Computed values

gaseous Ge(OH)(dmap), name: (1-dimethylamino-2-propoxo)(hydroxo)germanium by B2GP-PLYP-D3(BJ)//ωB97X-D3(BJ) (remark: not checked against measurements; the ion is at best metastable; a dipole-bound anion wouldn't show in this basis) -> adiabatic electron affinity (the anion is rearranged) -0.38 eV
gaseous CH2P(O)(OH)2 by ωB97M-V//ωB97X-D3(BJ) (remark: not checked against measurements) -> adiabatic electron affinity 1.89 eV
gaseous hfac, name: the neutral radical of the hexafluoroacetylacetonato ligand by r2SCAN-D4//ωB97X-D3(BJ) (remark: this method's mean absolute error is over its lab check's limit) -> adiabatic electron affinity 4.02 eV
gaseous CH3NC(CH3)CHC(CH3)N by ωB97M-V//ωB97X-D3(BJ) (remark: not checked against measurements) -> adiabatic electron affinity 1.84 eV
gaseous Hf(SiH3)3, name: tris(silyl)hafnium by ωB97M-V//ωB97X-D3(BJ) (remark: not checked against measurements; a ground state's spin is unsure; spin-contaminated) -> adiabatic electron affinity 1.77 eV
gaseous Nb(SH)4, name: tetrakis(sulfanyl)niobium by ωB97M-V//ωB97X-D3(BJ) (remark: not checked against measurements; a ground state's spin is unsure) -> adiabatic electron affinity 1.97 eV, anion vertical detachment energy 2.45 eV
gaseous Al(Me-amd), name: (N,N'-dimethylacetamidinato)aluminium by ωB97M-V//ωB97X-D3(BJ) (remark: not checked against measurements; the ion is at best metastable; a dipole-bound anion wouldn't show in this basis) -> adiabatic electron affinity -0.45 eV
gaseous Rh(OH), name: hydroxorhodium by ωB97M-V//ωB97X-D3(BJ) (remark: not checked against measurements; a ground state's spin is unsure; spin-contaminated) -> adiabatic electron affinity 0.93 eV
gaseous B, name: boron atom by ωB97M-V//ωB97X-D3(BJ) (remark: not checked against measurements) -> adiabatic electron affinity 0.32 eV
gaseous HOB(OH)B(O)OH by ωB97M-V//ωB97X-D3(BJ) (remark: not checked against measurements) -> adiabatic electron affinity 2.94 eV
gaseous SiH2(CF3), name: dihydrido(trifluoromethyl)silicon by r2SCAN-D4//ωB97X-D3(BJ) (remark: this method's mean absolute error is over its lab check's limit) -> adiabatic electron affinity 2.07 eV
gaseous AsCl2, name: arsenic dichloride by CCSD(T)//ωB97X-D3(BJ) (remark: not checked against measurements; a ground state's spin is unsure) -> adiabatic electron affinity 1.79 eV, anion vertical detachment energy 1.93 eV
gaseous TiH2, name: titanium dihydride by PBE0-D3(BJ)//ωB97X-D3(BJ) (remark: not checked against measurements; a ground state's spin is unsure) -> adiabatic electron affinity 0.66 eV
gaseous SiH2(PMe3), name: dihydrido(trimethylphosphine)silicon by CCSD(T)//ωB97X-D3(BJ) (remark: not checked against measurements; the ion is at best metastable; a dipole-bound anion wouldn't show in this basis) -> adiabatic electron affinity (the anion is in loosely held pieces) -0.31 eV
gaseous IrCp(C2H4)(CO), name: carbonyl(cyclopentadienyl)(ethylene)iridium by ωB97M-V//ωB97X-D3(BJ) (remark: not checked against measurements; the ion is at best metastable; a dipole-bound anion wouldn't show in this basis) -> adiabatic electron affinity -0.41 eV
gaseous CF3SH, name: trifluoromethanethiol by r2SCAN-D4//ωB97X-D3(BJ) (remark: not checked against measurements) -> adiabatic electron affinity (the anion is in loosely held pieces) 0.96 eV, anion vertical detachment energy (the anion is in loosely held pieces) 2.71 eV
gaseous (SiMe2OMe)2O, name: 1,3-dimethoxytetramethyldisiloxane by ωB97M-V//ωB97X-D3(BJ) (remark: not checked against measurements; the ion is at best metastable) -> adiabatic electron affinity (the anion is in loosely held pieces) -0.42 eV
gaseous TiCl(NMe2), name: chloro(dimethylamido)titanium by CCSD(T)//ωB97X-D3(BJ) (remark: not checked against measurements; a ground state's spin is unsure; spin-contaminated) -> adiabatic electron affinity 0.80 eV, anion vertical detachment energy 0.87 eV
gaseous AlCl3(thf), name: trichloro(tetrahydrofuran)aluminium by PBE0-D3(BJ)//ωB97X-D3(BJ) (remark: not checked against measurements; the ion is at best metastable; a dipole-bound anion wouldn't show in this basis) -> adiabatic electron affinity (the anion is in loosely held pieces) 0.21 eV
gaseous Ni(CO)2(PH3), name: dicarbonyl(phosphine)nickel by ωB97M-V//ωB97X-D3(BJ) (remark: not checked against measurements) -> adiabatic electron affinity 0.42 eV, anion vertical detachment energy 0.55 eV
gaseous Hf(tBu)Cl2, name: (tert-butyl)dichlorohafnium by ωB97M-V//ωB97X-D3(BJ) (remark: not checked against measurements) -> adiabatic electron affinity 0.96 eV
gaseous SiFClBrI, name: bromochlorofluoroiodosilane by CCSD(T)//ωB97X-D3(BJ) (remark: not checked against measurements) -> adiabatic electron affinity 1.17 eV, anion vertical detachment energy 2.66 eV
gaseous TeCl, name: tellurium monochloride by r2SCAN-D4//ωB97X-D3(BJ) (remark: this method's mean absolute error is over its lab check's limit) -> adiabatic electron affinity 2.24 eV
gaseous AlMeF2, name: difluoro(methyl)aluminium by PBE0-D3(BJ)//ωB97X-D3(BJ) (remark: not checked against measurements) -> adiabatic electron affinity 0.49 eV, anion vertical detachment energy 1.44 eV
gaseous BFBr2, name: dibromofluoroborane by r2SCAN-D4//ωB97X-D3(BJ) (remark: not checked against measurements) -> adiabatic electron affinity 0.68 eV, anion vertical detachment energy 2.07 eV
gaseous CoH, name: cobalt monohydride by ωB97M-V//ωB97X-D3(BJ) (remark: not checked against measurements; a ground state's spin is unsure) -> adiabatic electron affinity 0.50 eV, anion vertical detachment energy 0.58 eV
gaseous Ti(SMe)3, name: tris(methanethiolato)titanium by ωB97M-V//ωB97X-D3(BJ) (remark: not checked against measurements) -> adiabatic electron affinity (the anion is rearranged) 1.54 eV
gaseous SnMe3(OH), name: hydroxotrimethyltin by CCSD(T)//ωB97X-D3(BJ) (remark: not checked against measurements; the ion is at best metastable) -> adiabatic electron affinity -0.38 eV, anion vertical detachment energy 1.02 eV
gaseous BCl2(NHtBu), name: (tert-butylamino)dichloroborane by ωB97M-V//ωB97X-D3(BJ) (remark: not checked against measurements; the ion is at best metastable; a dipole-bound anion wouldn't show in this basis) -> adiabatic electron affinity -0.69 eV
gaseous Ni(CO)2(NCMe), name: (acetonitrile)dicarbonylnickel by ωB97M-V//ωB97X-D3(BJ) (remark: not checked against measurements) -> adiabatic electron affinity 0.07 eV, anion vertical detachment energy 1.03 eV
gaseous SeF4, name: selenium tetrafluoride by B2GP-PLYP-D3(BJ)//ωB97X-D3(BJ) -> adiabatic electron affinity 2.35 eV
gaseous SiMe(CF3), name: methyl(trifluoromethyl)silicon by B2GP-PLYP-D3(BJ)//ωB97X-D3(BJ) -> adiabatic electron affinity 1.35 eV